Formula  System  Theory  Remark  Atom-projected weight of Ti at the conduction band edge E<sub>C</sub> [%]  Energy of the minority-spin conduction band edge relative to the majority-spin edge [eV]
GaAs (F-43m) at a substitutional Ti doping level of 6.9×10²⁰ cm⁻³ (Ga-site dopant fraction x = 3.12%)  ordered neutral dopants, r2SCAN lattice parameters of the pristine host, site symmetry -42m, spin-orbit coupling neglected  TASK on r2SCAN geometries  not checked against measurements; another form is close in energy, and other methods may prefer it  0.1  0.003